Calculated properties

DD-r2SCANH gives a Si dopant on a B site in SrB2F8 (C2/m, #12) (substituted fraction x = 1/8) (remark: doubtful) a theoretical largest gap near EF of 6.696 eV.
r²SCAN gives AlB7P6As2 (P3m1, #156) an electronic density of states near the Fermi level (within about 0.4 eV) of 0.144 states/eV per atom.
r²SCAN gives the (11-20) CoNiCu2 surface (P-6m2, #187) (7.4-Å-thick slab) a surface energy σ of 2.17 J/m2.
HSE gives the (010) InGaAsSb surface (Cm, #8) (6.5-Å-thick slab) a theoretical direct band gap of 1.066 eV.